Computed values

At the CCSD(T)//ωB97X-D3(BJ) level, electron-impact ion-pair formation from gas-phase Pt(C$_2$H$_4$)(CO)$_2$ producing Pt(CO)$_2$⁻ and C$_2$H$_4$⁺ (remark: not checked against measurements) shows a thermochemical threshold E$_{th}$(0 K) of 10.63 eV.
At the B2GP-PLYP-D3(BJ)//ωB97X-D3(BJ) level, gas-phase DEA of SiF$_3$(hmds) with loss of a neutral bis(trimethylsilyl)aminyl radical to give SiF$_3$⁻ (hmds: bis(trimethylsilyl)amido) (remark: not checked against measurements) shows a thermochemical threshold E$_{th}$(0 K) of 3.10 eV.
At the PBE0-D3(BJ)//ωB97X-D3(BJ) level, the gas-phase dissociative ionization e⁻ + Cr(CO)4(SMe2) → Cr(CO)3(SMe2) + CO⁺ + 2 e⁻ (remark: not checked against measurements) shows a thermochemical threshold E$_{th}$(0 K) of 15.84 eV.
According to r²SCAN-D4//ωB97X-D3(BJ), the gas-phase dissociative ionization e⁻ + BH(tBu)2 → BH(tBu) + tBu⁺ + 2 e⁻ (remark: not checked against measurements) has a thermochemical threshold E$_{th}$(0 K) of 10.33 eV.
At the r²SCAN-D4//ωB97X-D3(BJ) level, the gas-phase dissociative ionization e⁻ + SbCl2(OiPr) → SbCl(OiPr) + Cl⁺ + 2 e⁻ (remark: not checked against measurements) shows a thermochemical threshold E$_{th}$(0 K) of 16.61 eV.
At the PBE0-D3(BJ)//ωB97X-D3(BJ) level, the gas-phase dissociative ionization e⁻ + SiF3(iPr-amd) → SiF2(iPr-amd) + F⁺ + 2 e⁻ (iPr-amd: N,N'-diisopropylacetamidinato) (remark: not checked against measurements) shows a thermochemical threshold E$_{th}$(0 K) of 24.08 eV.
At the PBE0-D3(BJ)//ωB97X-D3(BJ) level, the gas-phase dissociative ionization e⁻ + Bi(NMe2)2 → Bi(NMe2) + NMe2⁺ (rearranged) + 2 e⁻ (remark: not checked against measurements; a ground state's spin is unsure) shows a thermochemical threshold E$_{th}$(0 K) of 7.26 eV.
At the ωB97M-V//ωB97X-D3(BJ) level, the gas-phase dissociative ionization e⁻ + SbCl3(NHMe2) → SbCl2(NHMe2) + Cl⁺ + 2 e⁻ (remark: not checked against measurements) shows a thermochemical threshold E$_{th}$(0 K) of 16.50 eV.
At the CCSD(T)//ωB97X-D3(BJ) level, the gas-phase dissociative ionization e⁻ + NiCpF → NiCp + F⁺ + 2 e⁻ (remark: not checked against measurements) shows a thermochemical threshold E$_{th}$(0 K) of 22.57 eV.
According to B2GP-PLYP-D3(BJ)//ωB97X-D3(BJ), the gas-phase dissociative ionization e⁻ + VCl3(NHtBu) → VCl2(NHtBu) + Cl⁺ + 2 e⁻ (remark: not checked against measurements; spin-contaminated) has a thermochemical threshold E$_{th}$(0 K) of 15.73 eV.
At the B2GP-PLYP-D3(BJ)//ωB97X-D3(BJ) level, the gas-phase dissociative ionization e⁻ + Y(OH)(OEt)2 → Y(OH)(OEt)⁺ + OEt + 2 e⁻ (remark: not checked against measurements; a structure keeps a stray imaginary mode) shows a thermochemical threshold E$_{th}$(0 K) of 10.26 eV.
According to B2GP-PLYP-D3(BJ)//ωB97X-D3(BJ), the gas-phase ion-pair formation e⁻ + PMe2(tBu) → PMe(tBu)⁺ + CH3⁻ + e⁻ (remark: not checked against measurements) has a thermochemical threshold E$_{th}$(0 K) of 10.39 eV.
According to CCSD(T)//ωB97X-D3(BJ), the gas-phase dissociative ionization e⁻ + CoI(CO)3 → CoI(CO)2⁺ + CO + 2 e⁻ (remark: not checked against measurements; some of this molecule's thresholds have a large triples correction; a ground state's spin is unsure) has a thermochemical threshold E$_{th}$(0 K) of 9.60 eV.
At the r²SCAN-D4//ωB97X-D3(BJ) level, the gas-phase dissociative ionization e⁻ + GeCl(NMe2)2 → GeCl(NMe2) + NMe2⁺ (rearranged) + 2 e⁻ (remark: not checked against measurements) shows a thermochemical threshold E$_{th}$(0 K) of 6.89 eV.
According to ωB97M-V//ωB97X-D3(BJ), the gas-phase ion-pair formation e⁻ + GaMe(NMe2)2 → GaMe(NMe2)⁻ + NMe2⁺ (rearranged) + e⁻ (remark: not checked against measurements) has a thermochemical threshold E$_{th}$(0 K) of 7.66 eV.
At the CCSD(T)//ωB97X-D3(BJ) level, the gas-phase dissociative ionization e⁻ + AlMe2(OtBu) → AlMe2 + OtBu⁺ (rearranged) + 2 e⁻ (remark: not checked against measurements) shows a thermochemical threshold E$_{th}$(0 K) of 11.12 eV.